Relaxed structures from a DFT study of the ligand transfer F* + SiCl2(CH3)2 → Cl* + SiFCl(CH3)2, which hands Cl to a top Sc atom (originally bonded to 5 F) on ScF3(100) at its fivefold site

They can include metastable forms and reference structures, such as a clean host or a free molecule. Learned potentials proposed many of the starting structures, and made any amorphous part.

A slab (C2Cl2F90H6Sc30Si), relaxed in r2SCAN+rVV10 with the first 35 atoms held:
131
Lattice="12.7155 0 0 0 12.7155 0 0 0 30" pbc="T T F"
F 8.837 1.39 6.002
F 1.21 3.934 6.002
F 6.298 6.477 6
F 11.379 9.02 6.001
F 3.749 11.561 6.002
Sc 8.912 1.263 7.825
Sc 1.282 3.806 7.824
Sc 6.368 6.349 7.822
Sc 11.455 8.892 7.823
Sc 3.825 11.435 7.824
F 10.866 0.598 7.906
F 0.639 1.844 7.917
F 3.237 3.141 7.907
F 5.725 4.387 7.915
F 8.323 5.684 7.906
F 10.812 6.931 7.918
F 0.694 8.227 7.902
F 3.183 9.474 7.919
F 5.78 10.771 7.904
F 8.268 12.017 7.918
F 4.487 0.663 8.087
F 6.963 1.904 8.101
F 9.573 3.205 8.089
F 12.049 4.447 8.099
F 1.943 5.748 8.091
F 4.419 6.989 8.096
F 7.029 8.292 8.088
F 9.506 9.533 8.1
F 12.117 10.835 8.087
F 1.877 12.076 8.102
Sc 0.005 0.001 8.293
Sc 5.091 2.544 8.293
Sc 10.177 5.087 8.293
Sc 2.548 7.63 8.292
Sc 7.634 10.173 8.293
F 8.976 1.173 10.005
F 1.343 3.699 9.971
F 6.434 6.234 9.969
F 11.536 8.793 9.969
F 3.911 11.315 9.971
F 12.626 0.134 10.207
F 5.017 2.676 10.207
F 10.088 5.205 10.208
F 2.462 7.765 10.208
F 7.533 10.307 10.206
Sc 1.278 3.806 11.924
Sc 6.362 6.345 11.921
Sc 11.451 8.894 11.922
Sc 3.822 11.434 11.922
F 1.891 12.02 11.932
F 4.413 0.648 11.999
Sc 8.911 1.261 11.981
F 6.974 1.853 12.016
F 12.061 4.394 11.992
F 1.861 5.739 12.011
F 4.429 6.935 11.978
F 6.947 8.276 11.997
F 9.518 9.479 11.959
F 12.041 10.821 12.027
F 9.5 3.198 12.057
F 10.872 6.977 12.148
F 10.836 0.675 12.234
F 0.701 1.889 12.189
F 3.193 3.227 12.194
F 5.78 4.43 12.19
F 8.279 5.77 12.214
F 0.651 8.313 12.226
F 3.241 9.517 12.197
F 5.734 10.848 12.244
F 8.323 12.05 12.191
Sc 5.093 2.532 12.267
Sc 10.179 5.083 12.265
Sc 2.55 7.621 12.271
Sc 7.636 10.16 12.26
Sc 0.016 12.706 12.265
F 8.819 1.36 14.029
F 1.195 3.933 13.992
F 6.258 6.469 13.986
F 11.326 8.988 13.991
F 3.67 11.593 13.982
F 5.097 2.438 14.225
F 10.278 5.076 14.224
F 2.632 7.509 14.227
F 7.734 10.001 14.213
F 0.167 12.581 14.215
Sc 1.274 3.815 15.905
Sc 6.347 6.359 15.898
Sc 11.435 8.903 15.905
Sc 3.815 11.443 15.891
F 10.818 0.612 15.966
Sc 8.918 1.254 15.995
F 5.693 10.789 15.961
F 8.283 12.067 16.026
F 0.666 1.939 16.143
F 3.136 3.17 16.135
F 9.562 3.151 16.135
F 5.739 4.482 16.13
F 8.221 5.725 16.128
F 0.594 8.254 16.067
F 3.21 9.565 16.131
F 7.032 1.893 16.22
F 10.83 7.036 16.216
F 6.999 8.206 16.21
F 4.462 0.56 16.284
F 12.141 4.432 16.311
Sc 10.176 5.08 16.346
F 1.916 5.658 16.272
F 4.505 6.967 16.319
F 9.578 9.511 16.288
Sc 7.625 10.166 16.319
F 12.091 10.736 16.258
F 1.972 12.045 16.33
Sc 0.01 12.702 16.344
Sc 5.097 2.526 16.359
Sc 2.543 7.624 16.372
F 9.072 1.237 18.13
F 12.579 0.095 18.176
F 5.05 2.626 18.196
F 10.068 5.061 18.191
F 2.423 7.733 18.195
Cl 7.406 10.297 18.621
H 11.147 3.213 19.229
H 8.166 3.968 19.177
H 6.921 2.744 19.542
H 11.625 1.538 19.631
Si 9.201 1.838 19.689
C 7.905 3.124 19.819
C 10.947 2.356 19.876
H 7.855 3.491 20.847
Cl 8.778 0.223 20.85
H 11.128 2.665 20.907

A slab (C2Cl2F90H6Sc30Si), relaxed in r2SCAN+rVV10 with the first 35 atoms held:
131
Lattice="12.7155 0 0 0 12.7155 0 0 0 30" pbc="T T F"
F 8.837 1.39 6.002
F 1.21 3.934 6.002
F 6.298 6.477 6
F 11.379 9.02 6.001
F 3.749 11.561 6.002
Sc 8.912 1.263 7.825
Sc 1.282 3.806 7.824
Sc 6.368 6.349 7.822
Sc 11.455 8.892 7.823
Sc 3.825 11.435 7.824
F 10.866 0.598 7.906
F 0.639 1.844 7.917
F 3.237 3.141 7.907
F 5.725 4.387 7.915
F 8.323 5.684 7.906
F 10.812 6.931 7.918
F 0.694 8.227 7.902
F 3.183 9.474 7.919
F 5.78 10.771 7.904
F 8.268 12.017 7.918
F 4.487 0.663 8.087
F 6.963 1.904 8.101
F 9.573 3.205 8.089
F 12.049 4.447 8.099
F 1.943 5.748 8.091
F 4.419 6.989 8.096
F 7.029 8.292 8.088
F 9.506 9.533 8.1
F 12.117 10.835 8.087
F 1.877 12.076 8.102
Sc 0.005 0.001 8.293
Sc 5.091 2.544 8.293
Sc 10.177 5.087 8.293
Sc 2.548 7.63 8.292
Sc 7.634 10.173 8.293
F 8.953 1.139 9.989
F 1.336 3.727 9.972
F 6.424 6.196 9.971
F 11.524 8.799 10.004
F 3.905 11.331 9.977
F 12.639 0.089 10.207
F 5.04 2.697 10.208
F 10.105 5.246 10.204
F 2.456 7.754 10.21
F 7.541 10.373 10.195
F 6.952 8.293 11.829
F 9.498 3.201 11.899
Sc 1.273 3.806 11.927
Sc 6.369 6.364 11.921
Sc 3.824 11.446 11.928
F 4.41 0.661 12.009
Sc 8.908 1.267 11.963
F 6.967 1.854 12.038
F 12.063 4.401 12.019
F 4.436 6.941 11.969
Sc 11.45 8.877 11.977
F 9.516 9.497 11.985
F 1.898 12.025 11.988
F 0.69 1.886 12.126
F 1.864 5.738 12.062
F 12.054 10.807 12.091
F 10.826 0.656 12.199
F 3.192 3.234 12.16
F 8.273 5.774 12.225
F 10.86 6.956 12.19
F 3.241 9.527 12.183
Sc 7.632 10.161 12.212
F 5.739 10.858 12.233
F 8.311 12.053 12.209
Sc 5.091 2.553 12.266
F 5.779 4.457 12.25
Sc 10.167 5.062 12.266
Sc 2.557 7.626 12.266
F 0.658 8.3 12.252
Sc 0.007 12.704 12.264
F 8.921 1.557 13.984
F 1.204 3.832 14.005
F 6.319 6.664 13.996
F 11.288 8.924 14.03
F 3.748 11.571 14.009
F 7.552 9.692 14.148
F 5.039 2.474 14.22
F 10.186 4.882 14.22
F 2.729 7.533 14.219
F 0.154 12.698 14.218
F 8.228 11.994 15.033
Sc 8.822 1.079 15.897
Sc 1.253 3.785 15.923
Sc 6.393 6.487 15.909
F 0.63 8.213 15.95
Sc 3.811 11.486 15.921
F 10.739 0.515 16.025
Sc 11.439 8.816 15.984
F 6.981 1.817 16.101
F 5.747 4.59 16.054
F 8.218 5.763 16.121
F 10.793 6.93 16.099
Sc 7.7 10.334 16.052
F 12.108 10.714 16.051
F 5.722 10.839 16.144
F 3.124 3.173 16.192
F 1.916 5.647 16.212
F 9.537 9.546 16.233
F 3.228 9.593 16.187
F 4.434 0.611 16.307
F 0.639 1.911 16.252
Sc 5.111 2.606 16.342
F 9.474 2.972 16.303
F 12.112 4.378 16.284
F 4.54 7.046 16.347
Sc 2.55 7.619 16.329
F 1.96 12.049 16.323
Sc 12.68 12.657 16.328
Sc 10.123 4.951 16.359
F 7.026 8.364 16.434
Cl 8.217 12.062 17.828
F 11.639 8.913 18.119
F 5.163 2.738 18.169
F 10.06 5.095 18.184
F 2.386 7.687 18.165
F 12.529 12.543 18.172
H 0.955 10.84 19.341
H 1.586 9.175 19.544
H 10.639 11.362 19.589
Si 11.869 9.277 19.732
C 0.861 9.906 19.901
H 9.535 10.017 19.947
C 10.518 10.438 20.159
Cl 11.62 7.466 20.629
H 1.064 10.119 20.953
H 10.56 10.683 21.222

A slab (ClF89Sc30), relaxed in r2SCAN+rVV10 with the first 35 atoms held:
120
Lattice="12.7155 0 0 0 12.7155 0 0 0 30" pbc="T T F"
F 8.837 1.39 6.002
F 1.21 3.934 6.002
F 6.298 6.477 6
F 11.379 9.02 6.001
F 3.749 11.561 6.002
Sc 8.912 1.263 7.825
Sc 1.282 3.806 7.824
Sc 6.368 6.349 7.822
Sc 11.455 8.892 7.823
Sc 3.825 11.435 7.824
F 10.866 0.598 7.906
F 0.639 1.844 7.917
F 3.237 3.141 7.907
F 5.725 4.387 7.915
F 8.323 5.684 7.906
F 10.812 6.931 7.918
F 0.694 8.227 7.902
F 3.183 9.474 7.919
F 5.78 10.771 7.904
F 8.268 12.017 7.918
F 4.487 0.663 8.087
F 6.963 1.904 8.101
F 9.573 3.205 8.089
F 12.049 4.447 8.099
F 1.943 5.748 8.091
F 4.419 6.989 8.096
F 7.029 8.292 8.088
F 9.506 9.533 8.1
F 12.117 10.835 8.087
F 1.877 12.076 8.102
Sc 0.005 0.001 8.293
Sc 5.091 2.544 8.293
Sc 10.177 5.087 8.293
Sc 2.548 7.63 8.292
Sc 7.634 10.173 8.293
F 8.956 1.143 9.993
F 1.327 3.699 9.975
F 6.415 6.201 9.975
F 11.518 8.771 9.977
F 3.902 11.323 9.979
F 12.656 0.127 10.208
F 5.039 2.699 10.207
F 10.112 5.256 10.206
F 2.471 7.769 10.209
F 7.549 10.364 10.196
F 6.971 8.285 11.835
F 9.519 3.197 11.913
Sc 1.274 3.805 11.93
Sc 6.369 6.363 11.926
Sc 11.451 8.88 11.93
Sc 3.825 11.444 11.932
F 4.432 0.652 11.998
Sc 8.909 1.266 11.969
F 6.975 1.871 12.032
F 12.069 4.42 12.014
F 1.884 5.734 12.009
F 4.442 6.962 12.002
F 9.526 9.507 11.982
F 12.067 10.8 12.003
F 1.905 12.045 11.99
F 10.822 0.638 12.201
F 0.67 1.893 12.205
F 3.185 3.209 12.161
F 5.761 4.462 12.248
F 8.271 5.756 12.217
F 10.843 6.975 12.214
F 0.644 8.284 12.226
F 3.219 9.532 12.201
Sc 7.633 10.159 12.218
F 5.735 10.834 12.232
F 8.299 12.055 12.208
Sc 5.092 2.55 12.266
Sc 10.17 5.065 12.268
Sc 2.553 7.623 12.27
Sc 0.006 12.699 12.269
F 8.914 1.544 13.99
F 1.228 3.929 13.999
F 6.341 6.653 14
F 11.331 9.004 14
F 3.766 11.585 14.007
F 5.05 2.47 14.217
F 10.201 4.912 14.224
F 2.639 7.522 14.225
F 7.578 9.685 14.154
F 0.101 12.537 14.216
F 8.211 11.984 15.036
Sc 8.823 1.06 15.908
Sc 1.258 3.789 15.915
Sc 6.395 6.478 15.916
Sc 11.422 8.824 15.909
Sc 3.808 11.48 15.923
F 10.734 0.48 15.997
F 6.984 1.804 16.115
F 0.641 1.901 16.077
F 5.758 4.581 16.058
F 8.229 5.761 16.114
F 10.797 6.957 16.145
F 0.587 8.213 16.053
F 3.229 9.583 16.131
Sc 7.693 10.329 16.07
F 5.724 10.833 16.149
F 3.126 3.176 16.185
F 9.545 9.516 16.245
F 4.429 0.608 16.304
Sc 5.112 2.597 16.346
F 9.482 2.963 16.3
F 12.112 4.374 16.287
F 1.905 5.652 16.259
F 4.532 7.034 16.311
F 12.073 10.664 16.305
F 1.95 12.026 16.297
Sc 10.123 4.934 16.366
Sc 2.548 7.621 16.36
F 7.024 8.357 16.435
Sc 12.681 12.659 16.351
Cl 8.255 12.032 17.83
F 12.61 0.121 18.169
F 5.158 2.734 18.169
F 10.057 5.101 18.184
F 2.439 7.75 18.181
